Calculated properties

Within r²SCAN, Co6Fe3AlIn2 (Immm) is found to have a volume of 12.5 Å³ per atom. LaFeCoB2 (I-4m2, #119) was studied in DFT-LDA, where its volume equals 12.8 Å³ per atom. Pb4Sb2O (I4mm) was studied in GGA-PBEsol, where its volume equals 27.7 Å³ per atom. Within HSE06+D3(BJ), W4Te3S5 (Pm, #6) is found to have a volume of 19.8 Å³ per atom.